First-principles data

Task: estimate the r2SCAN meta-GGA result for the (110) cubic Li₂S surface (22.1 Å thick film).
Answer: ionization potential 5.7 eV